First-principles data

[r2SCAN+rVV10] bare Ru(0001), reaction Cu(acac)2 → Cu(acac)* + acac* (dissociative adsorption), 1.01 nm² cell (remark: not checked against measurements): reaction energy from separated reactants to product = -3.59 eV
[r2SCAN+rVV10] W(110) with 0.9×10¹⁴ F/cm² on its terrace, etch step *WO2 + *F → WO2F(g) (the W is an adatom, and takes F from the terrace), surface area of 1.13 nm² per cell (remark: not checked against measurements; a higher saddle may lie on the way; the open-shell product is less sure): largest cumulative energy rise from any state to a later one on the reaction and desorption pathway = 5.64 eV
[HSE06-D3(BJ)//r2SCAN+rVV10 with a ωB97M-V cluster correction] Si(100)-(2×1), with one F on each dimer atom, etch step (*Si)2(*SiF)Si• + ClF3(g) → (*Si)2(*SiF)SiF + ClF2(g) (the dangling bond taking F from ClF3), 1.18 nm² cell (remark: not checked against measurements): ΔE_ads before reaction (negative if bound) = -0.38 eV
[r²SCAN] ZB AsGa, Pb_Ga defect, charge state +1: direction-independent on-site spring constant k of lead = 10.3 eV/Å²
[transition-state theory on ωB97M(2)//PBE0-D3(BJ)] gas-phase reaction AlMe3 + H2O → AlMe2(OH) + CH4 (remark: not checked against measurements; the reactants first form a complex; the barrier from the reactants' complex may be much higher): log10(k′/s⁻¹), with k′ the pseudo-first-order rate constant at 100 Pa co-reactant and 200 °C = 3.1, log10(k′/s⁻¹), with k′ the pseudo-first-order rate constant at 100 Pa co-reactant and 300 °C = 3.1, log10(k′/s⁻¹), with k′ the pseudo-first-order rate constant at 100 Pa co-reactant and 400 °C = 3.1
[PBEsol ΔSCF on r2SCAN geometries] low quartz (O₂Si), Vac_Si-S_O pair, charge 0, atom: O with 1 S at 1.62 Å and 1 Si at 1.69 Å, 1.5 Å from the defect (remark: such values missed their lab check): O 1s binding energy shift with respect to the pristine bulk = 0.87 eV
[ωB97M(2) with measured sublimation enthalpies and rev-vdW-DF2's formation energy of the solid] gas-to-solid reaction forming one TiSi₂(s) from TiBr₄(g) and 6 SiH₄(g), with 4 SiH₃Br(g) and 6 H₂(g) as by-products (remark: the same calculation in ωB97M-V missed its lab check): ΔrH(298 K) = -0.62 eV
[r²SCAN] an extra B atom in amorphous MoN, in one cell, at the highest saddle of the easiest endless path, with nearby atoms N 1.97, Mo 2.02, Mo 2.04, Mo 2.25, Mo 2.25, Mo 2.55 Å away (remark: a learned potential made the glass): net Bader charge of the boron atom = -0.52 e, approximate partial molar volume of boron (per atom) = 7.1 Å^3, max. displacement u_max of the host atoms (reached by Mo) = 0.81 Å
[RPBE//rev-vdW-DF2] surface reaction CHC(C)O_ads → CCO_ads + CH_ads over Rh(211) (remark: not checked against measurements): ΔE of reaction with adsorbates at infinite separation = -0.28 eV
[DFT-LDA] polar orthorhombic Hf₀.₅Zr₀.₅O₂ (space group 29) with cation-site Ga at 6.25% and compensating O vacancies on 1.56% of the O sublattice, coherent with the (111) plane of the polar phase at 0% biaxial strain, in its own most stable orientation, one SQS supercell (Hf₁₅Zr₁₅Ga₂O₆₃) (remark: not checked against measurements): total energy relative to the ferroelectric orthorhombic (Pca2_1) film = 0.0 meV per formula unit
[r2SCAN+rVV10] a-HfO₂ (6.7 OH/nm²), reaction [C6H5N]H* + HfCp(NMe2)3 → [C6H5N]Hf(C5H5)(NMe2)2* + HNMe2 (HfCp(NMe2)3 = (cyclopentadienyl)tris(dimethylamido)hafnium) at a full inhibitor layer of aniline (bound by aniline + OH* → C6H6N* + H2O; 4.2 per nm²), less one molecule per cell,, A = 1.19 nm² per cell (remark: not checked against measurements; one patch of a glass that a learned potential made; the separated products may be too high): overall reaction energy, separated reactants to separated products = 0.07 eV
[RPBE//rev-vdW-DF2] chain-breaking step C6* → CCCC* + C2* on the Al-terminated RuAl(100) slab, chain-C6: a chain of bare carbon atoms: ETS − EIS, with the adsorbed reactant as initial state = 1.86 eV
[B2GP-PLYP-D3(BJ)//ωB97X-D3(BJ)] electron-impact cracking of InFI gas to InF⁺ + I + 2e⁻ (remark: not checked against measurements): thermodynamic threshold energy at 0 K = 10.80 eV
[RPBE//rev-vdW-DF2] SiH₃SiH₂SiH₂* → SiH₂SiH₂* + SiH₃* on Si-terminated CoSi₂(111) (remark: not checked against measurements; a pose with a barely broken bond is lower; a bond is so stretched that an adsorbate may be little more than its pieces): ΔE of reaction with adsorbates at infinite separation = -1.16 eV
[PBEsol ΔSCF on r2SCAN+rVV10 geometries] hydroxylated α-Al2O3(0001), with 15.3 bridging OH per nm², C atom (in C7H9Ru; bonded to 2 H and 2 C) of the adsorbed product of the step O-H* + Ru(EtCp)2 → O-Ru(EtCp)* + EtCpH, coverage 0.73 per nm² (remark: not checked against measurements; the product may have lower forms): core-level C 1s binding-energy shift (relative to C bonded to 2 H and 2 C in gaseous Ru(EtCp)2) = -1.09 eV
[rev-vdW-DF2] step Al(CH₃CH(CH₂)CH₃)* → Al* + CH₃CH(CH₂)CH₃* on the (110) face of CoAl, Al/Co-terminated (remark: this method puts whole depositions too far uphill): ΔE of reaction with adsorbates at infinite separation = 0.54 eV
[GGA-PBEsol] magnesium- and silicon-codoped wurtzite AlN, with 12.5% and 12.5% of cation sites occupied, respectively, zero pressure, one Al₃₆Mg₆Si₆N₄₈ SQS: longitudinal sound velocity v33^D = 10.47 km/s
[r²SCAN] 3C-SiC (space group F-43m) doped with 3.0×10²¹ cm⁻³ Te occupying 6.25% of the Si sites, neutral dopants in a periodic supercell, undoped r2SCAN lattice parameters, without SOC (remark: not checked against measurements): rigid-band EF − E_CBM of the pure host at equal electron concentration = 1.404 eV, electronic density of states at EF from the undoped band structure, rigidly filled with the same number of conduction electrons = 8.1e+21 per eV per cm³
[r²SCAN] amorphous InGaZnO4 (cooled at 270 K/ps), In atom (bonded to 6 O; 3.92 Å from the defect) at interstitial H (charge -1; as a hydroxyl; nearest metals Zn at 2.2 Å, Zn at 2.3 Å, In at 2.5 Å, In at 2.6 Å and In at 2.7 Å) (remark: such values missed their lab check, which had only other elements; a learned potential made the glass; metals trap two of the electrons, and in HSE06 such forms are almost never as stable as charge +1; includes a lasting rearrangement of the glass): ¹¹⁵In quadrupole coupling C_Q (eQV_zz/h) = -174 MHz, η (EFG) = 0.25
[ωB97M-V//ωB97X-D3(BJ)] ionizing electron–P(SH)₂ collision in the gas phase that yields the P(SH) cation, a neutral SH fragment and 2 free electrons (remark: not checked against measurements): thermodynamic threshold energy at 0 K = 10.97 eV
[DD-RSH-CAM] tetragonal GeSi₃ in P4̄m2, La_Si defect, ordered alloy, host site 2g (neighbors: 2 × Si, 2 × Ge, ⟨d⟩ = 2.38 Å): d_min(La–Ge), q = +1 = 2.82 Å, La dopant offset from the lattice site at q = +1 = 1.08 Å, d_min(La–Si), q = 0 = 2.92 Å, La dopant offset from the lattice site at q = 0 = 1.03 Å, d_min(La–Si), q = -1 = 2.82 Å, La dopant offset from the lattice site at q = -1 = 1.11 Å
[r2SCAN+rVV10//rev-vdW-DF2] *Ta(NH₂)Cl₅ + *H → *Ta(NH₂)Cl₄ + *HCl step over N-terminated ε-phase TaN(101̄1) (remark: the same calculation in rev-vdW-DF2 missed its lab check; only an estimate, as no saddle converged; a reactant or product has no intact minimum): activation barrier from reactants adsorbed at infinite separation = 3.71 eV
[r²SCAN] amorphous In-Ga-Zn-O (In:Ga:Zn = 4:2:3), Zn atom (bonded to 4 O at 1.91 to 2.13 Å), defect-free, melt-quenched sample 2 (remark: such values missed their lab check; a learned potential made the glass): C_Q(⁶⁷Zn) = 32.1 MHz, η (EFG) = 0.22
[HSE] polar orthorhombic (Pca2_1) Hf₀.₅Zr₀.₅O₂, V on 12.5% of cation sites, compensating cation vacancies on 3.12% of cation sites, mechanically free, single Zr₁₄Hf₁₃V₄O₆₄ SQS, monodomain, long axis as 1, polarization as 3, sign of P taken from the fluorite reference (remark: not checked against measurements; the polar phase is strongly distorted): C11 = 166 GPa, C22 = 302 GPa, C33 = 277 GPa, C23 = 104 GPa, C13 = 32 GPa, C12 = 80 GPa